cubic germanium (space group Fd-3m), (111) intrinsic stacking fault, repeated every 46 Å
functional: r2SCAN
remark: not checked against measurements
theoretical decrease in band gap: 0.058 eV
ΔE_VBM (E_VBM minus that of the perfect crystal): 0.043 eV
conduction band offset relative to the perfect crystal (positive upward): -0.015 eV

reaction TaNCl* + H* → TaN* + HCl* on N-terminated ε-TaN(10-11)
functional: harmonic transition-state theory on r2SCAN+rVV10//rev-vdW-DF2
remark: the same calculation in rev-vdW-DF2 missed its lab check on barriers; only an estimate, as no saddle converged; a reactant or product has no intact minimum
lg(kf/s⁻¹) at 200 °C, site-normalised, unit coverages: -25.5
lg(kf/s⁻¹) at 300 °C, site-normalised, unit coverages: -18.7
lg(kf/s⁻¹) at 400 °C, site-normalised, unit coverages: -14.0

a-InGaZnO (In:Ga:Zn = 3:1:1), In atom (bonded to 5 O; 2.92 Å from the defect) at interstitial H (charge -1; as a hydroxyl; nearest metals In at 2.7 Å, In at 2.8 Å, In at 2.9 Å, In at 3.0 Å and Zn at 3.1 Å)
functional: LAK on r2SCAN geometries
remark: such values missed their lab check, which had only other elements; a learned potential made the glass; metals trap two of the electrons, and in HSE06 such forms are almost never as stable as charge +1; includes a lasting rearrangement of the glass; the sign means little, as η is near 1
¹¹⁵In C_Q: 186 MHz

gas-phase reaction Al(Me-amd)(CH3)2 → Al(CH3NC(CH2)NCH3)(CH3) + CH4, Me-amd: N,N'-dimethylacetamidinate
functional: PBE0-D3(BJ)
size of the transition state's single imaginary frequency: 1320 cm-1
C–H distance in the transition state, breaking bond: 1.546 Å
Al–C distance in the transition state, breaking bond: 2.241 Å
dTS(C-H), forming bond: 1.392 Å

SiMe2(NMe2)2 adsorbed on bare amorphous InGaZnO4, coverage 0.86 per nm², intact
functional: r2SCAN+rVV10
remark: one small patch, and a learned potential made the glass
shortest adsorbate–surface N–Zn distance: 2.13 Å
largest Si-N bond length change, adsorbed minus free molecule: 0.073 Å
largest C-N bond length change, adsorbed minus free molecule: 0.055 Å
largest Si-C bond length change, adsorbed minus free molecule: -0.020 Å

CrB-type yttrium monosilicide, r2SCAN structure, axes c < a < b
functional: HSE06 + Boltzmann transport with a constant mean free path
remark: not checked against measurements
relative resistivity change in a transverse magnetic field (orbital effect, averaged over three axes, B times mean free path of 100 T nm): 0.63 %
relative resistivity change in a transverse magnetic field (orbital effect, averaged over three axes, B times mean free path of 1000 T nm): 29 %
longitudinal orbital MR ratio [ρ(B) − ρ(0)]/ρ(0) at Bℓ = 100 T nm, three-axis mean: 0.34 %
longitudinal orbital MR ratio [ρ(B) − ρ(0)]/ρ(0) at Bℓ = 1000 T nm, three-axis mean: 16 %

Ge dangling bond (backed by two Ge and one Si) with added H near the interface of SiO2 on relaxed Si0.25Ge0.75(001), 0.5 Å into the Si0.25Ge0.75 from interface 2
functional: HSE06
remark: one site in one model; a lower structure may be missing; this method missed its lab check
passivation reaction energy Er (products minus reactants) using H2 molecules as the reference, with the Fermi level halfway between the Si0.25Ge0.75 band edges: -0.60 eV

reaction Al(C2H5)2(Cp)* → Al(C2H5)2* + (Cp)* on Al/Sc-terminated Al3Sc(111)
functional: optB88-vdW//rev-vdW-DF2
remark: the same calculation in rev-vdW-DF2 missed its lab check
activation energy from the adsorbed reactant: 0.06 eV
saddle-point energy with respect to the gaseous reactant: -1.48 eV

HCl adsorbed on AlN(0001), with NH2 on three in four of the top Al atoms and NH3 on the rest, coverage 1.00 per nm², reacted: split into Cl (unbound) and H (on N), 1 Cl-H bond opened
functional: ωB97M-V//r2SCAN+rVV10
remark: not checked against measurements; the slab has an unscreened polarization field; other products may be lower
ΔE_ads, reactive, from the gas phase (exothermic < 0): -1.07 eV

amorphous AlOF, reaction Al* + 3 F* + 3 SiCl4(g) → Al vacancy + AlCl3(g) + 3 SiFCl3(g) at a top Al atom (originally bonded to 4 F and 2 O), in a rebuilt form of the surface, 1.39 nm² cell
functional: rev-vdW-DF2//r2SCAN+rVV10
remark: r2SCAN+rVV10 missed its lab check on which materials etch; one site of one small amorphous model
overall reaction energy per removed atom: 3.95 eV

beta-trisilicon tetranitride, (Ti_Si + Mg_Si) complex, charge -2, C1 symmetry, local vibrational mode: the 2nd highest of 4, mostly of atoms other than the defect's Mg
functional: RPBE at r2SCAN's lattice
remark: may lie within the host's longitudinal optical band
wave number within the harmonic approximation: 1179 cm-1

cuprite dicopper oxide, Li_i center
functional: HSE06
remark: this charge state isn't settled
dNN(Li–O) at q = -1: 2.02 Å

gaseous IrCp(NMe3), name: (cyclopentadienyl)(trimethylamine)iridium
functional: ωB97M-V without VV10//ωB97X-D3(BJ)
permanent electric dipole moment: 4.20 D

SiC (space group P63mc), I2 stacking fault on (0001)
functional: r2SCAN with an RPA correction
fault energy per unit area: -45.3 mJ/m²

Si(100)-(2×1), with one OH and one H on each dimer, and every OH on the same side of the row, reacted 3-hexyne (inserted into a surface Si-Si bond), coverage 0.85 per nm²
functional: r2SCAN on r2SCAN+rVV10 geometries
remark: other products may be lower
vacuum-level shift upon adsorption (vs. the adsorbate-free surface): -0.35 eV

H2 dissociation (H2* → 2 H*) on Ru(0001) with 5.9 preadsorbed C2H5 per nm², 1.02 nm² cell
functional: RPBE//rev-vdW-DF2
remark: a stray imaginary mode, so a lower structure may lie near; an adsorbed state may be short-lived; getting through the layer probably has a higher barrier; no saddle, as the path falls straight to the products
Ea along the proposed path (from the adsorbed reactant): 0.15 eV

bare TiN(100), reaction [C4H9S]* + HfCl4 → Cl* + [C4H9S]HfCl3 at a full inhibitor layer of butanethiol (bound by BuSH → C4H9S* + ½ H2; 5.6 per nm²), 1.78 nm² cell
functional: rev-vdW-DF2//r2SCAN+rVV10
remark: not checked against measurements; from a constrained structure, not a true saddle; the reference layer relaxed to a lower form; the top may be a constrained point on the way into the layer
saddle-point energy relative to the isolated reactants: 2.59 eV

barium-doped Hf0.5Zr0.5O2, monoclinic P21/c polymorph, 3.12% cation-site substitution, 1.56% of O sites vacant as compensation, clamped to the polar phase's (111) plane at 0% biaxial strain, in its own lowest orientation, one quasi-random Zr16Hf15BaO63 cell
functional: r2SCAN
remark: not checked against measurements
shortest pseudocubic lattice parameter: 5.117 Å
pseudocubic lattice parameter bpc, with apc ≤ bpc ≤ cpc: 5.216 Å
pseudocubic long-axis length: 5.415 Å

a-InGaZnO (In:Ga:Zn = 5:1:6), H atom (neighbours Zn at 1.59 Å (which has 3 O), Zn at 1.70 Å (3 O); nearest O at 2.48 and 2.75 Å) at an O vacancy holding one H (charge 0; as H on metal; the missing O was bonded to 3 In and 1 Zn; nearest metals Zn at 1.9 Å, In at 2.5 Å, Zn at 2.6 Å, In at 2.6 Å and In at 2.8 Å)
functional: r2SCAN
remark: not checked against measurements; a learned potential made the glass; the structure isn't a minimum in HSE06; it may ionize in a larger cell; this form is never the stable one in HSE06
¹H isotropic hyperfine coupling constant: 12.5 MHz
¹H hyperfine interaction along the principal axis of weakest coupling: 11.7 MHz
¹H HFCC (intermediate-magnitude principal component): 12.0 MHz
¹H HFCC (largest-magnitude principal component): 13.7 MHz

CH* → C* + H* on W(110)
functional: optB88-vdW//rev-vdW-DF2
remark: the same calculation in rev-vdW-DF2 missed its lab check
activation energy from the adsorbed reactant: 1.33 eV

gallium(III) nitride (space group P63mc), ordered substitutional alloy with Sc occupying 1/4 of the Ga sites, wurtzite structure, neutral Ga3ScN4 cell of symmetry P3m1, Sc fills whole (0001) planes, in tension along [0001], other stresses relaxed
functional: r2SCAN
transverse strain ε_[2-1-10] under an applied tensile strain of 1%: -0.2 %
transverse strain ε_[2-1-10] under an applied tensile strain of 2.5%: -0.6 %
transverse strain ε_[2-1-10] under an applied tensile strain of 5%: -1.0 %
transverse strain ε_[2-1-10] under an applied tensile strain of 7.5%: -1.4 %
transverse strain ε_[2-1-10] under an applied tensile strain of 10%: -1.7 %
transverse strain ε_[2-1-10] under an applied tensile strain of 12.5%: -1.9 %

rutile cell of 8 TiO2 formula units in which 2 In and 2 Sb occupy Ti sites, lowest arrangement found, stress-free, space group Cm, the ideal rutile cell's axes a ≤ b
functional: PBEsol
remark: not checked against measurements
lattice constant a: 4.690 Å
unit-cell edge length b: 4.690 Å
c-axis lattice constant: 3.088 Å
V/Z: 33.97 Å³
max. cell-angle deviation from 90°: 0.6 degrees

Co(tmeda)Cl2* + AlI3* → Co(tmeda)Cl* + AlClI3* on the Al/Co-terminated CoAl(110) surface, tmeda: tetramethylethylenediamine
functional: optB88-vdW//rev-vdW-DF2
remark: the same calculation in rev-vdW-DF2 missed its lab check; an adsorbate has partly split; only an estimate, as no saddle converged; further bonds break past the saddle
activation energy relative to the separately adsorbed reactants: 0.13 eV

O at the Ir(111)/TaN(0001) coincidence interface with Ta-terminated WC-type TaN, most stable site, one solute atom per 1.02 nm², matched at 16:13 surface cells, rotated by 13.9°, TaN strained by 2.7% and 2.7%
functional: r2SCAN
remark: an idealized interface, with no sites tried inside the TaN
minimum O-Ta distance from the solute: 1.97 Å
minimum O-N distance from the solute: 2.51 Å
Bader partial charge of the O impurity atom: -1.23 e
Hirshfeld magnetic moment on the O solute atom: 0.00 Bohr magnetons
atomic volume of the O solute (Voronoi): 11.1 Å³

a-InGaZnO (In:Ga:Zn = 1:1:4), Zn atom (neighbours O at 1.96, 1.97, 1.99 and 2.06 Å; nearest metal Zn at 3.03 Å; 4.07 Å from the defect) at an O vacancy (charge +1; the missing O was bonded to 1 In, 1 Ga and 1 Zn; nearest metals In at 1.9 Å, Zn at 2.2 Å, Ga at 2.8 Å, Zn at 3.1 Å and Zn at 3.3 Å)
functional: r2SCAN
remark: a learned potential made the glass; it may ionize in a larger cell; this form is never the stable one in HSE06
integrated s spin density within the atom's PAW sphere: 0.005 electrons
α minus β p-electron population in the atom's PAW sphere: 0.002 electrons
d spin density integrated over the atom's PAW sphere: -0.001 electrons

fluorinated m-HfO2(-111) at a coverage of 18.3 F atoms nm⁻², surface F atom (bonded to 2 Hf; 1.1 Å below the adsorbate-free surface's top heavy atom; one of 2 alike) beside intact adsorbed aniline, coverage 0.76 per nm²
functional: PBEsol ΔSCF on r2SCAN+rVV10 geometries
remark: its lab check passed, but had no case like this; the surface is metastable, as it has a lower form; a bond of the surface opens
F 1s core-level binding energy (CLBE, from the surface's pre-adsorption vacuum level, aligned to one measured peak): 692.77 eV

paired Al_Hf and V_O at the 180° DW on (010) in o-HfO2 (Pca2_1), with the tetragonal pattern reversed and the polar layers in register, which is locally Pbca, charge +1, defect at (0, 0, 0) and (-0.25, -0.25, 0.25) of the non-polar parent's cell, 3-fold O site, one defect per 53 Å² of wall
functional: HSE06 on r2SCAN+rVV10 geometries
remark: not checked against measurements; the wall slides freely from some places; uncorrected for its images' field, which can attract the wall
trapping energy of the defect at the domain wall, positive if attractive: -0.027 eV

dissociation of adsorbed C2 into 2 C adatoms on Co/Si-terminated CoSi(100)
functional: r2SCAN+rVV10//rev-vdW-DF2
remark: the same calculation in rev-vdW-DF2 missed its lab check; the surface itself rearranges; the slab's lower magnetic state isn't used
activation energy from the adsorbed reactant: 2.37 eV

[La(H2O)9]^3+ + C6H4O2^2- = [La(C6H4O2)(H2O)6]^+ + 3 H2O (aqueous), ligand, in any protonation state: catecholate
functional: r2SCAN-D4/SMD//B3LYP-D4 with 12 explicit outer waters
remark: the same calculation in ωB97M-V/SMD missed its lab check; the method's mean absolute error on like measurements is 1.9 log units
log10 K_assoc at T = 25 °C: 11.5

sliding parallel H-MoTe2 bilayer (initial stacking AbA BcB, final stacking AbA CaC), at -1% biaxial strain, sites lettered from the bottom, anions in capitals
functional: optB86b-vdW
remark: not checked against measurements
lattice constant set equal to that of the correspondingly strained monolayer: 3.483 Å
change in the electrostatic potential step (top vacuum minus bottom vacuum): 102.0 mV
switchable 2D polarization (half the absolute change in out-of-plane dipole moment per unit area): 0.452 pC/m
second-order 2D elastic constant C11 of a single sheet: 96.7 N/m
second-order 2D elastic constant C12 of a single sheet: 20.7 N/m

Si0.5Ge0.5(100)-(2×1), one H on each dimer atom, with 4.9 H nm⁻² subsequently substituted by Br, removal of one surface atom as GeBr4(g), 1.23 nm² cell
functional: RPBE//r2SCAN+rVV10
remark: not checked against measurements; an upper bound; one random arrangement of the alloy
lowest removal energy found among the sites, with any ligands supplied by the surface: 5.09 eV

orthorhombic ruthenium silicide (Ru5Si3) (space group Pbam), r2SCAN structure, axes c < a < b
functional: PBEsol
areal ballistic conductance for transport normal to the (111) plane: 0.570 ×10¹⁵ S/m²